DFT results

GGA-PBE predicts that CoPtRhCuAl8 (Cmmm) has a mean atomic volume of 16.6 Å^3/atom.

DFT-LDA gives Ag substituting for Zn in ilmenite-type ZnGeO3 (R-3) (1 in 8) a calculated width of the largest electronic gap close to EF of 0.843 eV and a calculated highest occupied to lowest unoccupied eigenvalue gap of 0.000 eV.